First-principles data

## neutral C atom interacting with a neutral Zr atom in vacuum, lowest electronic state found, unrestricted calculation
scalar-relativistic CCSD(T) results
remark: unlike r2SCAN's
net number of unpaired electrons at 0.35 Å: 2
net number of unpaired electrons at 0.5 Å: 2
net number of unpaired electrons at 0.6 Å: 2

## PO(OMe)3 adsorbed on bare Cu(111), molecular adsorption, coverage 1.14 nm⁻²
vdW-DF2 results
shortest O(adsorbate)-Cu(surface) bond length: 2.26 Å

## silicon (100)-(2×1) surface in which every dimer carries one OH group and one hydrogen atom (OH always on the same side of the row), HfCl4 adsorbed, surface cell area 1.18 nm²
transition-state theory on r2SCAN+rVV10 results
remark: not checked against measurements
Arrhenius E_des for intact molecular desorption at 250 °C: 1.14 eV
log10 of the attempt frequency for molecular desorption in s⁻¹ at 250 °C: 17.6
log10 of the molecular desorption rate constant in s⁻¹ at 150 °C: 4.0
log10 of the molecular desorption rate constant in s⁻¹ at 250 °C: 6.6
log10 of the molecular desorption rate constant in s⁻¹ at 350 °C: 8.3
log10 of the molecular desorption rate constant in s⁻¹ at 450 °C: 9.6

## second intermediate in the aqueous cleavage of the Si-O bond of SiF2-O in the ring SiF2O(SiH2O)3 (a cluster model of SiO2) by HF2⁻, 3 further explicit waters, etchant at 1 mol/L, associative path; at this point: adduct
B3LYP-D4/C-PCM results
silicon–oxygen separation along the bond to the leaving group: 1.811 Å

## a-InGaZnO (In:Ga:Zn = 2:1:1), Ga atom (with a share of the trapped electrons; neighbours O at 2.01, 2.04, 2.05 and 2.13 Å; nearest metal Zn at 2.69 Å; 1.56 Å from the defect) at an O vacancy (charge 0; the missing O was bonded to 2 Ga and 1 Zn; nearest metals Zn at 1.5 Å, Ga at 1.6 Å, Ga at 2.3 Å, Ga at 2.5 Å and Ga at 3.4 Å)
LAK on r2SCAN geometries results
remark: such values missed their lab check; a learned potential made the glass
⁷¹Ga C_Q: -13.8 MHz
EFG asymmetry parameter η: 0.46

## GeBr⁺ + F + 2e⁻ channel in electron ionization of gaseous GeFBr
PBE0-D3(BJ)//ωB97X-D3(BJ) results
remark: not checked against measurements
Eth (thermochemical, 0 K): 12.58 eV

## Cl on O's site in amorphous In-Zn oxide (In:Zn = 1:2), at an O site originally bonded to Zn at 1.95 Å, Zn at 2.03 Å, In at 2.12 Å, In at 2.51 Å, Fermi level at the conduction band minimum, against ½Cl2 and ½O2
HSE06 (relaxed in HSE06) results
remark: a learned potential made the glass; not checked against measurements; one site in one model; includes a lasting rearrangement of the glass
defect formation energy E^f[X^q] for q = -1: 2.43 eV

## reaction Ru(CH2CHCH2)2(cod)(g) + 3 CH3CH2OH(g) → Ru(s) + 14/3 CH3CHCH2(g) + 3 CH3CHO(g), cod: 1,5-cyclooctadiene
optB88-vdW//rev-vdW-DF2 results
remark: this method missed its lab check, putting depositions too far uphill
reaction energy without zero-point or thermal corrections: 1.10 eV
reaction free energy at 200 °C with each gas at 1 bar: -3.14 eV
reaction free energy at 300 °C with each gas at 1 bar: -3.92 eV
reaction free energy at 400 °C with each gas at 1 bar: -4.69 eV

## the gas-phase reaction TiEt(NMe2)3 → TiH(NMe2)3 + C2H4
transition-state theory on CCSD(T)//PBE0-D3(BJ) results
remark: not checked against measurements
base-10 logarithm of the high-pressure limiting rate constant (in s⁻¹) at 200 °C: -4.6
base-10 logarithm of the high-pressure limiting rate constant (in s⁻¹) at 300 °C: -1.6
base-10 logarithm of the high-pressure limiting rate constant (in s⁻¹) at 400 °C: 0.6

## non-crystalline In-Ga oxide of metal composition In:Ga = 1:1, Ga atom (bonded to 5 O at 1.88 to 2.04 Å) (the lower in coupling of 2 such), no defects, quench #3
r2SCAN results
remark: such values missed their lab check; a learned potential made the glass
⁷¹Ga C_Q: 13.4 MHz
EFG asymmetry parameter η: 0.87

## reaction of adsorbed RhF6 with adsorbed SiCl3 to form adsorbed RhF5 and SiCl3F on silicon-terminated RhSi(011) (MnP-type structure with b < a < c)
harmonic transition-state theory on optB88-vdW//rev-vdW-DF2 results
remark: the same calculation in rev-vdW-DF2 missed its lab check on barriers; no saddle, as the path falls straight to the products; further bonds break past the saddle
base-10 logarithm of the per-site forward rate constant in s⁻¹ at 200 °C and unit coverages: 3.3
base-10 logarithm of the per-site forward rate constant in s⁻¹ at 300 °C and unit coverages: 4.7
base-10 logarithm of the per-site forward rate constant in s⁻¹ at 400 °C and unit coverages: 5.8
lg(k_rev/s⁻¹) at 300 °C, site-normalised, unit coverages: -9.8

## organosilicate glass (SiCOH) with CH3/Si = 2/3 (Si27C18O45H54 model), one NH3 molecule, min.-energy site, 1 cell, d(center–nearest atom) = 2.29 Å in pristine glass, min. contact d(N···Si) = 2.03 Å
r2SCAN on r2SCAN+rVV10 geometries results
remark: not checked against measurements; the glass is a bond-switching model
solution energy (relative to the free gas, negative if bound): -0.29 eV

## gaseous Mo(NMe2)⁺, quintet, cation of: (dimethylamido)molybdenum
ωB97X-D3(BJ) results
Mo partial atomic charge (Hirshfeld): 0.77 e
net Hirshfeld charge on the dimethylamide ligand: 0.23 e
Hirshfeld spin population ρ_spin(Mo): 4.12
sum of Hirshfeld atomic spin populations over the dimethylamido ligand: -0.12

## gas-phase reaction SiCl3N(C(CH3)(NCH3))(CH3) → SiCl3NHCH3 + CH3NCCH2
PBE0-D3(BJ) results
remark: not checked against measurements
298 K enthalpy of reaction: 169.4 kJ/mol
ΔrS at 298 K, 1 bar: 202 J/(mol K)

## the gas-phase reaction [Sc(NMe2)3]2 → 2 Sc(NMe2)3
ωB97M(2)//PBE0-D3(BJ) results
remark: not checked against measurements
enthalpy change of dissociation at 298 K: 262.3 kJ/mol

## erbium-doped wurtzite AlN (4.17% of cation sites), fully relaxed, single Al46Er2N48 SQS, single domain
r2SCAN results
remark: not checked against measurements
stiffness matrix element C11: 383 GPa
stiffness matrix element C12: 137 GPa
stiffness matrix element C13: 110 GPa
stiffness matrix element C33: 356 GPa
stiffness matrix element C44: 115 GPa

## polar orthorhombic (Pca21) Hf0.5Zr0.5O2 with La on 6.25% of the cation sites and compensating vacancies on 1.56% of the O sites, (001) film at +1% biaxial strain, one quasi-random Hf15Zr15La2O63 cell
r2SCAN+rVV10 results
average effective coordination number of La: 6.6
mean bond length around La: 2.401 Å
average effective coordination number of Hf: 6.6
mean bond length around Hf: 2.139 Å
average effective coordination number of Zr: 6.5
mean bond length around Zr: 2.147 Å

## beta-Si3N4, point defect Pb_Si, spin state with total moment 0 μB for defect charge 0 and 1 μB for defect charge -1
HSE06 results
remark: one charge is never the lowest (negative U); such values missed their lab check
reorganization energy in charge state 0, from the optimized geometry of charge state -1: 1.01 eV
HR factor, q = 0, starting at the q = -1 geometry: 18
effective phonon energy ħΩ in charge state 0, along the 0/-1 configuration coordinate: 49 meV
reorganization energy in charge state -1, from the optimized geometry of charge state 0: 0.95 eV
HR factor, q = -1, starting at the q = 0 geometry: 18
effective phonon energy ħΩ in charge state -1, along the 0/-1 configuration coordinate: 44 meV

## InGaZnO4 (amorphous), O atom (neighbours Zn at 1.84 Å (which has 3 O), Zn at 1.97 Å (5 O), In at 2.08 Å (5 O); 2.98 Å from the defect) at an O vacancy holding one H (charge +1; as H on metal; the missing O was bonded to 2 In, 1 Ga and 1 Zn; nearest metals Ga at 1.7 Å, In at 2.4 Å, Zn at 2.6 Å, In at 2.8 Å and Zn at 3.2 Å)
r2SCAN results
remark: not checked against measurements; a learned potential made the glass; without the cell's charged background, about 0.2 eV higher per unit of positive charge; with the core hole its sign may differ
initial-state O 1s core-level binding energy shift relative to the O average in the defect-free film: -0.25 eV
defect-induced initial-state shift in the O 1s binding energy of the same atom: 0.43 eV

## PhSH adsorbed on bare β-Mo2N(001), coverage 0.69 per nm², intact
rev-vdW-DF2 results
remark: the surface is metastable, as it has a lower form; at best metastable, as a reacted form is lower in r2SCAN+rVV10
shortest C(adsorbate)-Mo(surface) bond length: 2.20 Å

## ionizing collision of an electron with a free TeO2Br2 molecule producing TeO2Br + Br⁺ + 2e
CCSD(T)//ωB97X-D3(BJ) results
remark: not checked against measurements
Eth (thermochemical, 0 K): 13.44 eV

## gas-phase reaction W(NtBu)2(NMe2)2 + SiH4 → W(NtBu)2H(NMe2) + SiH3(NMe2)
ωB97M-V//PBE0-D3(BJ) results
remark: not checked against measurements; a lower saddle may have been missed
apparent enthalpy barrier of the single step at 298 K, relative to infinitely separated reactants: 51.0 kJ/mol
one-step Gibbs free energy barrier at 298 K and 1 bar relative to the separated reactants: 105 kJ/mol
one-step Gibbs free energy barrier at 500 K and 1 bar relative to the separated reactants: 141 kJ/mol
one-step Gibbs free energy barrier at 700 K and 1 bar relative to the separated reactants: 177 kJ/mol

## fivefold-coordinated site on GaF3(01-12), reaction Ga(CH3)3* → Ga vacancy + Ga(CH3)3(g) at a top Ga atom (originally bonded to 5 F), 2.01 nm² supercell
RPBE//r2SCAN+rVV10 results
remark: not checked against measurements; a state may be metastable
desorption energy of the etching product: 0.46 eV

## CoSi2(100) surface [#225], outer planes as cut: Co/Si2/Co/Si2 at depths of 0.0/1.3/2.7/4.0 Å
RPBE//rev-vdW-DF2 results
remark: not checked against measurements
electron work function: 3.77 eV
experiment: CoSi2 (Fm-3m): work function = 4.4 eV